DFT results

Calculations on TiTa7 intermetallic (space group No. 123) (+2% uniaxial strain along [001]) with EAM (force field) yield an energy relative to the unstrained cell of 2.772 meV/atom and a uniaxial stress, positive in tension of 2.557 GPa.
With SevenNet-0 (machine-learned potential), we obtain for AgSn2Se3 (silver tin selenide) (space group No. 71) (+2% biaxial strain in the (001) plane) an energy relative to the unstrained cell of 4.731 meV/atom and a mean in-plane stress, positive in tension of 1.490 GPa.
With GFN1-xTB (tight binding), we obtain for GaAl5P5As (space group No. 156) (-2.4% biaxial strain in the (0001) plane) an energy relative to the unstrained cell of 12.55 meV/atom and a mean in-plane stress, positive in tension of -4.032 GPa.
Calculations on Ru (space group No. 225) (+1% biaxial strain in the (111) plane, other dimensions held) with MACE-MPA-0 (machine-learned potential) yield an energy relative to the unstrained cell of 6.990 meV/atom and a mean in-plane stress, positive in tension of 7.759 GPa.
Calculations on Fe5Pt4Ni (space group P4/mmm) (+1.5% uniaxial strain along [001], other dimensions held) with DFT (PBEsol) (remark: doubtful) yield an energy relative to the unstrained cell of 2.902 meV/atom.
Calculations on MnCo2InN (space group P4/mmm) (-1.6% uniaxial strain along [001]) with MACE-MPA-0 (machine-learned potential) yield an energy relative to the unstrained cell of 2.250 meV/atom and a uniaxial stress, positive in tension of -3.773 GPa.
Calculations on K2ScInO4 (potassium scandium indium oxide) (space group No. 187) (+2% biaxial strain in the (0001) plane) with DFT (PBEsol) yield an energy relative to the unstrained cell of 8.205 meV/atom and a mean in-plane stress, positive in tension of 4.784 GPa.
Calculations on YRuIr (space group Imma) (-3.6% biaxial strain in the (001) plane, other dimensions held) with PET-MAD-S 1.6 (machine-learned potential) yield an energy relative to the unstrained cell of 57.30 meV/atom and a mean in-plane stress, positive in tension of -15.85 GPa.
With DFT (PBEsol), we obtain for Cu4O3 (copper oxide) (space group No. 141) (-0.75% uniaxial strain along [100]) (remark: doubtful) an energy relative to the unstrained cell of 0.204 meV/atom and a uniaxial stress, positive in tension of -0.732 GPa.
Calculations on FeAgO4 (iron silver oxide) (space group No. 82) (-0.8% biaxial strain in the (100) plane) with MACE-MPA-0 (machine-learned potential) yield an energy relative to the unstrained cell of 0.470 meV/atom and a mean in-plane stress, positive in tension of -0.594 GPa.
Calculations on VNiSi (vanadium nickel silicide) (space group No. 62) (-2.4% uniaxial strain along [001]) with MACE-MPA-0 (machine-learned potential) yield an energy relative to the unstrained cell of 4.343 meV/atom and a uniaxial stress, positive in tension of -4.921 GPa.
Calculations on Mn3Ge (manganese germanide) (space group No. 221) (+3% uniaxial strain along [001]) with PET-OMat-S (machine-learned potential) yield an energy relative to the unstrained cell of 3.407 meV/atom and a uniaxial stress, positive in tension of 3.124 GPa.